DFT results

compound	system	theory	O-H distance in the transition state (breaking bond) [Å]	magnitude of the transition state's imaginary frequency (rigid slab) [cm-1]	net Bader charge on the adsorbate in the transition state [e]	zero-point correction to the forward barrier [eV]
elementary step CH3OH* ⟶ CH3O* + H* on a Ru(10-15) surface precovered with 2,3-dimethylbutadiene at 1.2 nm⁻²	1.69 nm² cell, dmbd: 2,3-dimethylbutadiene	rev-vdW-DF2	1.32	1308	-0.30	-0.21